Calculated properties

r²SCAN gives LaRuCoSi2 (I-4m2) a density of states within about 0.2 eV of the Fermi level of 0.506 states/eV per atom, a shear modulus (Hill average) of 83.73 GPa, a Young's modulus (Hill average) of 205.0 GPa, an elastic constant C11 of 264.2 GPa, an elastic constant C12 of 102.1 GPa and an elastic constant C13 of 77.02 GPa.

optB88-vdW predicts that Ni5Ir (C2/m) has a density of states within about 0.2 eV of the Fermi level of 1.817 states/eV per atom, a spin polarisation near the Fermi level of -27.32 % and a largest spin moment on one atom of 0.509 μB.

rSCAN gives Zr5Te4 (I4/m) (+1.6% biaxial strain parallel to (001)) a density of states within about 0.2 eV of the Fermi level of 0.630 states/eV per atom.

r²SCAN predicts that CuIrO3 (C2/m) (remark: doubtful: the average over energy may be far from the value at the Fermi level itself, and can even change the other way) has a density of states within about 0.2 eV of the Fermi level of 0.697 states/eV per atom.

r²SCAN gives ScPd5In2 (I4/mmm) a density of states within about 0.2 eV of the Fermi level of 0.309 states/eV per atom.

HSE06 gives Cr3Ta5 (P4/mmm) (at the lattice parameters of Ta5Mo3) a density of states within about 0.2 eV of the Fermi level of 0.939 states/eV per atom.

HSE06+D3(BJ) predicts that Zr2TaS5Te (Cm) (+0.5% biaxial strain in the (001) plane) has a density of states within about 0.2 eV of the Fermi level of 0.284 states/eV per atom, an energy relative to the unstrained cell of 0.504 meV/atom and a mean in-plane stress, positive in tension of 0.784 GPa.

vdW-DF3-opt1 gives Al4CoRu3 (I4/mmm) (+1% biaxial strain parallel to (110)) a density of states within about 0.2 eV of the Fermi level of 0.675 states/eV per atom.